compound  symmetry  system  theory  surface energy [J/m²]  observed
CsCl-type TcV(111)  -  terminated by a half-occupied layer of Tc over V  r2SCAN  3.5  -
stibivanite-2O (O5Sb2V)  -  (011) slab, terminated by O over Sb, O and VO  r²SCAN+U  0.1  -
mercury(II) iodide nitrate(001)  Pnma  terminated by I over 2 O  r²SCAN+rVV10  0.1  -
B4Ca2Ir5(111)  Fmmm  terminated by a half-occupied layer of Ir over Ca  r2SCAN  2.1  -
GaS9Y5(010)  P-1  terminated by Y over Ga  r²SCAN+rVV10  0.8  -
rocksalt tantalum carbide(100)  -  terminated by TaC over TaC  r2SCAN  1.7  TaC (phase not stated): mean surface energy 1.29 J/m² (1373 K)
Ni3N  P6322  (10-10) surface, ending in Ni2N over 2 Ni  r2SCAN  1.9  -
CaMgP2O7  P-1  (100) surface, ending in O over O  r2SCAN  0.6  -
chromium diboride(10-10)  P63/mmc  terminated by B (out of Cr2B3) over a half-occupied layer of B, Cr2B2 (out of Cr2B3) and Cr2B3  r2SCAN  3.2  -
O2S3Sb2Sr2(20-1)  C2/m  terminated by S over Sb  r2SCAN  0.3  -
Ag4Cu3F10(001)  I4/mmm  terminated by F over Ag  r2SCAN  0.5  -
AgAuF5(01-1)  P-1  terminated by F over F and AgAuF  r2SCAN  0.2  -
RhVZn(100)  P4/nmm  terminated by RhVZn over RhVZn  r2SCAN  2.4  -
Y3ScO6  R-3  (14-50) surface, ending in O over Y3O5  r2SCAN  1.6  -
B2Ir2La(001)  Fddd  terminated by Ir over LaB2  r2SCAN  1.9  -
IrO6Y2(010)  P21/c  terminated by O over O and Y  r2SCAN  1.1  -
Te3Ti2(100)  P21/m  terminated by Te over Ti  r²SCAN+rVV10  0.7  -
Nb2O6Sc(11-1)  P21/c  terminated by 3 O over Sc2Nb4O6  r2SCAN  0.7  -
Ag3AlCa3(100)  C2/m  terminated by CaAl over Ag  r2SCAN  0.8  -
orthorhombic perovskite calcium hafnate(100)  -  terminated by 2 O over CaO  r2SCAN  1.5  -
Ca4NiO6(10-11)  R-3c  terminated by a half-occupied layer of Ni over O  r²SCAN+U  1.7  -
BaTi4(PO4)6  R-3  (10-14) surface, ending in Ti2O4 over O  r2SCAN  0.9  -
Bi2GeO5  Cmc21  (310) surface, ending in O over O  r2SCAN  0.7  -
CuNbO3(001)  C2/m  terminated by a half-occupied layer of Cu over O  r2SCAN  0.7  -